Simulation summary

NbCoO4 (No. 109)
functional: r²SCAN+rVV10
formation energy: -2.22 eV per atom

SnPt7Sb2 (No. 139)
functional: DFT (r2SCAN)
formation energy: -0.34 eV per atom